First-principles data

Formula & Space group & Case & Theory & Result \\
\hline
Zn4Se3Te & I-42m & - & HISS+SOC & computed E$_{gap}$ 2.43 eV \\
Zn$_{3}$CdTe$_{4}$ & #160 & under uniaxial strain of +1.5% in the [11-20] direction & DFT (r2SCAN) & minimum optical phonon frequency ω$_{min}$ at the Γ point (imaginary modes negative) 28.54 cm^-1 \\
Al$_{2}$ScLa & #123 & - & hybrid DFT (HSE06) & atomic volume 23.1 Å³ per atom \\
PdNi5 & Cmmm & - & DFT (PBEsol) & atomic volume 11.2 Å³ per atom \\